[optPBE-vdW] Pd8SbP2 (C2/m): D(E) averaged from about 0.4 eV below to about 0.4 eV above EF = 0.396 states/eV per atom
[DFT (PBEsol)] Ba4Cu3Zn (Pmm2): D(E) averaged from about 0.4 eV below to about 0.4 eV above EF = 0.768 states/eV per atom
[DFT (PBEsol)] Ge4NbNi3Ti4 (Pm), Au_Ni (3-fold site), 1 of 6 replaced: D(E) averaged from about 0.4 eV below to about 0.4 eV above EF = 0.688 states/eV per atom
[mBEEF] As4CaHfY2 (P2/m), La_Ca, 1 of 4 replaced: D(E) averaged from about 0.4 eV below to about 0.4 eV above EF = 0.132 states/eV per atom
[hybrid DFT (HSE06)] WMo2Ru5 (Fmm2): D(E) averaged from about 0.4 eV below to about 0.4 eV above EF = 0.605 states/eV per atom
[DFT (LDA)] Au5Cr3 (Cmmm) (remark: not the ground state): D(E) averaged from about 0.4 eV below to about 0.4 eV above EF = 0.928 states/eV per atom, DOS spin polarization near EF = 43.39 %, maximum spin magnetic moment on a single atom = 3.530 μB
[BEEF-vdW] AlB2-type TiB2 (P6/mmm), Nb substituting for Ti, 12.5% Nb: D(E) averaged from about 0.4 eV below to about 0.4 eV above EF = 0.181 states/eV per atom
[DFT (LDA)] SrPt3Al2 (P6/mmm), Sn substituting for Al, 1 in 12: D(E) averaged from about 0.4 eV below to about 0.4 eV above EF = 0.301 states/eV per atom
[hybrid DFT (HSE06)] ZrNb5N6 (P-6m2), neutral Zr vacancy, 48-atom cell: D(E) averaged from about 0.4 eV below to about 0.4 eV above EF = 0.185 states/eV per atom
[r2SCAN+rVV10] VRhMn2Se8 (P-1): D(E) averaged from about 0.4 eV below to about 0.4 eV above EF = 0.437 states/eV per atom, DOS spin polarization near EF = 46.89 %, maximum spin magnetic moment on a single atom = 3.304 μB
[hybrid DFT (HSE06)] TiS (titanium monosulfide) (P6_3/mmc), Sb_Ti, 1 of 18 replaced: D(E) averaged from about 0.4 eV below to about 0.4 eV above EF = 0.393 states/eV per atom
[DFT (PBEsol)] Cr3Si (Pm-3n), Ir substituting for Cr, 1 in 24: D(E) averaged from about 0.4 eV below to about 0.4 eV above EF = 0.742 states/eV per atom
[DFT (r2SCAN)] Al5CoFe4 (P4/mmm), neutral O_i, 40-atom supercell (remark: doubtful): D(E) averaged from about 0.4 eV below to about 0.4 eV above EF = 0.503 states/eV per atom, DOS spin polarization near EF = -50.81 %, total magnetization of the cell = 16.09 μB, maximum spin magnetic moment on a single atom = 2.210 μB
[hybrid DFT (HSE06)] Ga2In4LaPd (P4/mmm), neutral H_i, 32-atom supercell: D(E) averaged from about 0.4 eV below to about 0.4 eV above EF = 0.239 states/eV per atom
[DFT (PBEsol)] Mn2RhAuSb2 (P-4m2) (remark: doubtful): D(E) averaged from about 0.4 eV below to about 0.4 eV above EF = 0.304 states/eV per atom
[DFT (PBEsol)] Ge4Si5Sn3 (Cm), neutral Vac_Si (next to 1 Ge and 3 Sn), 24-atom supercell: D(E) averaged from about 0.4 eV below to about 0.4 eV above EF = 0.217 states/eV per atom
[DFT (r2SCAN)] HfSb (P2_13), Nb_Hf, 1 of 16 replaced: D(E) averaged from about 0.4 eV below to about 0.4 eV above EF = 0.386 states/eV per atom
[HISS] HfSe2Te2Zr (P3m1), neutral Vac_Hf (next to 6 Te), 48-atom supercell (remark: doubtful: the cell, or its vacuum, may be too small for this result): D(E) averaged from about 0.4 eV below to about 0.4 eV above EF = 0.141 states/eV per atom
[HSE03] MgRh3Ti2 (P4/mmm), neutral Rh_Ti, 24-atom supercell: D(E) averaged from about 0.4 eV below to about 0.4 eV above EF = 0.465 states/eV per atom
[hybrid DFT (HSE06)] AlNi2Si3 (C222_1): D(E) averaged from about 0.4 eV below to about 0.4 eV above EF = 0.153 states/eV per atom
[hybrid DFT (HSE06)] Ti5Nb5Mo2 (C2/m), neutral Ti vacancy (next to 3 Mo, 8 Nb and 3 Ti), 36-atom cell: D(E) averaged from about 0.4 eV below to about 0.4 eV above EF = 1.004 states/eV per atom
[DFT (PBEsol)] B8Ru6Ta7 (P6/m): D(E) averaged from about 0.4 eV below to about 0.4 eV above EF = 0.390 states/eV per atom
[DFT (r2SCAN)] InIrRhZr (I-4m2): D(E) averaged from about 0.4 eV below to about 0.4 eV above EF = 0.285 states/eV per atom
[MS0] AuCo2Cu3Sn6 (P312), Fe_Co (next to 2 Cu and 6 Sn), 1 of 6 replaced: D(E) averaged from about 0.4 eV below to about 0.4 eV above EF = 0.412 states/eV per atom, DOS spin polarization near EF = 1.13 %, total magnetization of the cell = 1.563 μB, maximum spin magnetic moment on a single atom = 1.852 μB